DFT results

With HSE06+SOC, we obtain for n-type conduction in LiC5H3O2N4·2H2O (P1) a Seebeck coefficient at 300 K and a carrier concentration of 1e+18 cm⁻³ of -622 μV K⁻¹, a Seebeck coefficient at 300 K and a carrier concentration of 1e+19 cm⁻³ of -424 μV K⁻¹, a Seebeck coefficient at 300 K and a carrier concentration of 1e+20 cm⁻³ of -229 μV K⁻¹ and a Seebeck coefficient at 300 K and a carrier concentration of 1e+21 cm⁻³ of -61 μV K⁻¹. With r2SCAN+SOC, we obtain for p-type carriers in delafossite AgO2Rh (R-3m) (remark: The undoped crystal's own electrons and holes change the coefficient by 10 μV/K or more up to 10¹⁸ per cm³ at 600 K and up to 10¹⁹ at 900 K, and the second set's often at heavier doping and lower temperature too. Those values, of which some even have their sign reversed, hang on the gap, and on giving electrons and holes the same relaxation time. r2SCAN usually makes a gap too narrow. HSE06 gives these bands a gap of 2.12 eV) a Seebeck coefficient at 300 K and a carrier concentration of 1e+18 cm⁻³ of 753 μV K⁻¹, a Seebeck coefficient at 300 K and a carrier concentration of 1e+19 cm⁻³ of 555 μV K⁻¹, a Seebeck coefficient at 300 K and a carrier concentration of 1e+20 cm⁻³ of 358 μV K⁻¹ and a Seebeck coefficient at 300 K and a carrier concentration of 1e+21 cm⁻³ of 169 μV K⁻¹. With HSE06+SOC, we obtain for electrons in Mg2HgZnSe4 (I-42m) a Seebeck coefficient at 300 K and a carrier concentration of 1e+18 cm⁻³ of -261 μV K⁻¹, a Seebeck coefficient at 300 K and a carrier concentration of 1e+19 cm⁻³ of -99 μV K⁻¹ and a Seebeck coefficient at 300 K and a carrier concentration of 1e+20 cm⁻³ of -26 μV K⁻¹. With r2SCAN+SOC, we obtain for p-type carriers in O8RhSr4Ta (Cmmm) a Seebeck coefficient at 300 K and a carrier concentration of 1e+18 cm⁻³ of 665 μV K⁻¹, a Seebeck coefficient at 300 K and a carrier concentration of 1e+19 cm⁻³ of 466 μV K⁻¹, a Seebeck coefficient at 300 K and a carrier concentration of 1e+20 cm⁻³ of 270 μV K⁻¹ and a Seebeck coefficient at 300 K and a carrier concentration of 1e+21 cm⁻³ of 97 μV K⁻¹. Calculations on p-type carriers in lithium platinate (C2/m) with r2SCAN+SOC (remark: The holes are so heavy that they may hop rather than move in bands, which the calculation assumes) yield a Seebeck coefficient at 300 K and a carrier concentration of 1e+18 cm⁻³ of 801 μV K⁻¹, a Seebeck coefficient at 300 K and a carrier concentration of 1e+19 cm⁻³ of 603 μV K⁻¹, a Seebeck coefficient at 300 K and a carrier concentration of 1e+20 cm⁻³ of 405 μV K⁻¹ and a Seebeck coefficient at 300 K and a carrier concentration of 1e+21 cm⁻³ of 208 μV K⁻¹. Calculations on n-type conduction in BST50 (I4mm) with HSE06+SOC yield a Seebeck coefficient at 300 K and a carrier concentration of 1e+18 cm⁻³ of -509 μV K⁻¹, a Seebeck coefficient at 300 K and a carrier concentration of 1e+19 cm⁻³ of -314 μV K⁻¹, a Seebeck coefficient at 300 K and a carrier concentration of 1e+20 cm⁻³ of -140 μV K⁻¹ and a Seebeck coefficient at 300 K and a carrier concentration of 1e+21 cm⁻³ of -35 μV K⁻¹. Calculations on holes in Cu2HgSiSeS3 (Cm) with HSE06+SOC yield a Seebeck coefficient at 300 K and a carrier concentration of 1e+18 cm⁻³ of 503 μV K⁻¹, a Seebeck coefficient at 300 K and a carrier concentration of 1e+19 cm⁻³ of 310 μV K⁻¹, a Seebeck coefficient at 300 K and a carrier concentration of 1e+20 cm⁻³ of 162 μV K⁻¹ and a Seebeck coefficient at 300 K and a carrier concentration of 1e+21 cm⁻³ of 90 μV K⁻¹. With r2SCAN+SOC, we obtain for holes in Na2CuAs (Cmcm) (remark: The undoped crystal's own electrons and holes change the coefficient by 10 μV/K or more up to 10¹⁹ per cm³ at 900 K, and the second set's often at heavier doping and lower temperature too. Those values hang on the gap, and on giving electrons and holes the same relaxation time. r2SCAN usually makes a gap too narrow. HSE06 gives these bands a gap of 1.27 eV) a Seebeck coefficient at 300 K and a carrier concentration of 1e+18 cm⁻³ of 553 μV K⁻¹, a Seebeck coefficient at 300 K and a carrier concentration of 1e+19 cm⁻³ of 362 μV K⁻¹, a Seebeck coefficient at 300 K and a carrier concentration of 1e+20 cm⁻³ of 201 μV K⁻¹ and a Seebeck coefficient at 300 K and a carrier concentration of 1e+21 cm⁻³ of 54 μV K⁻¹. Calculations on holes in Sr2CdUO6 (P21/c) with HSE06+SOC yield a Seebeck coefficient at 300 K and a carrier concentration of 1e+18 cm⁻³ of 658 μV K⁻¹, a Seebeck coefficient at 300 K and a carrier concentration of 1e+19 cm⁻³ of 460 μV K⁻¹, a Seebeck coefficient at 300 K and a carrier concentration of 1e+20 cm⁻³ of 270 μV K⁻¹ and a Seebeck coefficient at 300 K and a carrier concentration of 1e+21 cm⁻³ of 116 μV K⁻¹. Calculations on p-type carriers in zinc gallate (Imma) with HSE06+SOC yield a Seebeck coefficient at 300 K and a carrier concentration of 1e+18 cm⁻³ of 742 μV K⁻¹, a Seebeck coefficient at 300 K and a carrier concentration of 1e+19 cm⁻³ of 544 μV K⁻¹, a Seebeck coefficient at 300 K and a carrier concentration of 1e+20 cm⁻³ of 346 μV K⁻¹ and a Seebeck coefficient at 300 K and a carrier concentration of 1e+21 cm⁻³ of 146 μV K⁻¹. With r2SCAN+SOC, we obtain for p-type carriers in C12H16Br2N2Na2O7S2 (C2) (remark: The holes are so heavy that they may hop rather than move in bands, which the calculation assumes) a Seebeck coefficient at 300 K and a carrier concentration of 1e+18 cm⁻³ of 780 μV K⁻¹, a Seebeck coefficient at 300 K and a carrier concentration of 1e+19 cm⁻³ of 581 μV K⁻¹, a Seebeck coefficient at 300 K and a carrier concentration of 1e+20 cm⁻³ of 382 μV K⁻¹ and a Seebeck coefficient at 300 K and a carrier concentration of 1e+21 cm⁻³ of 175 μV K⁻¹. Calculations on electrons in AgCuAl2Te4 (I-4) with r2SCAN+SOC yield a Seebeck coefficient at 300 K and a carrier concentration of 1e+18 cm⁻³ of -254 μV K⁻¹, a Seebeck coefficient at 300 K and a carrier concentration of 1e+19 cm⁻³ of -103 μV K⁻¹, a Seebeck coefficient at 300 K and a carrier concentration of 1e+20 cm⁻³ of -71 μV K⁻¹ and a Seebeck coefficient at 300 K and a carrier concentration of 1e+21 cm⁻³ of -55 μV K⁻¹. Calculations on holes in Ag3SbS3 (P21/c) with HSE06+SOC yield a Seebeck coefficient at 300 K and a carrier concentration of 1e+18 cm⁻³ of 592 μV K⁻¹, a Seebeck coefficient at 300 K and a carrier concentration of 1e+19 cm⁻³ of 396 μV K⁻¹, a Seebeck coefficient at 300 K and a carrier concentration of 1e+20 cm⁻³ of 216 μV K⁻¹ and a Seebeck coefficient at 300 K and a carrier concentration of 1e+21 cm⁻³ of 72 μV K⁻¹. Calculations on electrons in ZnPo (F-43m) with HSE06+SOC yield a Seebeck coefficient at 300 K and a carrier concentration of 1e+18 cm⁻³ of -83 μV K⁻¹ and a Seebeck coefficient at 300 K and a carrier concentration of 1e+19 cm⁻³ of -36 μV K⁻¹. Calculations on p-type carriers in Ca2O6PtSn (P21/c) with HSE06+SOC yield a Seebeck coefficient at 300 K and a carrier concentration of 1e+18 cm⁻³ of 578 μV K⁻¹, a Seebeck coefficient at 300 K and a carrier concentration of 1e+19 cm⁻³ of 380 μV K⁻¹, a Seebeck coefficient at 300 K and a carrier concentration of 1e+20 cm⁻³ of 195 μV K⁻¹ and a Seebeck coefficient at 300 K and a carrier concentration of 1e+21 cm⁻³ of 75 μV K⁻¹. With r2SCAN+SOC, we obtain for p-type carriers in BaNaS3Sb (P21/c) a Seebeck coefficient at 300 K and a carrier concentration of 1e+18 cm⁻³ of 532 μV K⁻¹, a Seebeck coefficient at 300 K and a carrier concentration of 1e+19 cm⁻³ of 336 μV K⁻¹, a Seebeck coefficient at 300 K and a carrier concentration of 1e+20 cm⁻³ of 158 μV K⁻¹ and a Seebeck coefficient at 300 K and a carrier concentration of 1e+21 cm⁻³ of 50 μV K⁻¹.